DFT results

HSE06 + SOC gives n-type conduction in orthorhombic SrCaMgSbP (#36) a highest power factor over relaxation time (300 K) of 4.0 ×10¹⁰ W/(m K² s), a highest power factor over relaxation time (600 K) of 12 ×10¹⁰ W/(m K² s) and a highest power factor over relaxation time (900 K) of 24 ×10¹⁰ W/(m K² s).
r2SCAN+U gives monoclinic MgMnGe2O6 (#15) (T = 600 K) a lattice thermal conductivity of 4.1 W/(m K), an isotopically pure lattice thermal conductivity of 4.1 W/(m K), a lattice thermal conductivity in 100 nm grains of 3.2 W/(m K), a lattice thermal diffusivity of 1.2 mm²/s, an isochoric heat capacity of 3.32 MJ/(m³ K) and a heat capacity weighted anharmonic linewidth percent of frequency of 3.6.
r²SCAN predicts that the Zr 3d core level of Zr3O (R-3c) (reference: zirconium, in space group 194) has a binding energy from the Fermi level of 179.06 eV, a binding energy shift of 0.26 eV, an initial state part of the shift of 0.16 eV and a screening part of the shift of 0.09 eV.
r2SCAN+rVV10 predicts that KMgAs (P4/nmm) (at 600 K) has a lattice thermal conductivity of 2.3 W/(m K), an isotopically pure lattice thermal conductivity of 2.3 W/(m K), a lattice thermal conductivity in 100 nm grains of 1.9 W/(m K), a lattice thermal diffusivity of 1.5 mm²/s, an isochoric heat capacity of 1.55 MJ/(m³ K) and a heat capacity weighted anharmonic linewidth percent of frequency of 3.1.
r2SCAN + SOC predicts that n-type conduction in tetragonal TbAgSe2 (#109) (remark: The undoped crystal's own electrons and holes change the coefficient by 10 μV/K or more up to 10¹⁸ per cm³ at 900 K, and the second set's often at heavier doping and lower temperature too. Those values hang on the gap, and on giving electrons and holes the same relaxation time. r2SCAN usually makes a gap too narrow. In the DFT code and without spin-orbit coupling, HSE06 gives these bands a gap of 1.43 eV) has a Seebeck coefficient at 600 K (doping 1e+18 per cm³) of -402 μV/K, a Seebeck coefficient at 600 K (doping 1e+19 per cm³) of -215 μV/K, a Seebeck coefficient at 600 K (doping 1e+20 per cm³) of -110 μV/K and a Seebeck coefficient at 600 K (doping 1e+21 per cm³) of -102 μV/K.
r2SCAN + SOC gives n-type conduction in monoclinic BiInSe2 (#12) (remark: The undoped crystal's own electrons and holes change the coefficient by 10 μV/K or more up to 10²⁰ per cm³ at 300 K, up to 10²⁰ at 600 K and up to 10²⁰ at 900 K, and the second set's often at heavier doping and lower temperature too. Those values, of which some even have their sign reversed, hang on the overlap, and on giving electrons and holes the same relaxation time. r2SCAN can close a real gap. HSE06 gives these bands no gap) a Seebeck coefficient at 600 K (doping 1e+18 per cm³) of 28 μV/K, a Seebeck coefficient at 600 K (doping 1e+19 per cm³) of 26 μV/K, a Seebeck coefficient at 600 K (doping 1e+20 per cm³) of 4 μV/K and a Seebeck coefficient at 600 K (doping 1e+21 per cm³) of -35 μV/K.
HSE06 predicts that LiSbS2 (C2/c) has an electronic permittivity of 8.68, a refractive index of 2.95, a birefringence of 0.527, a reflectance below the gap of 0.243 and an electronic polarisability of 14.8 Å³ per formula unit.
r²SCAN predicts that LiTa3O8 (P21/c) has a static permittivity of 27.6.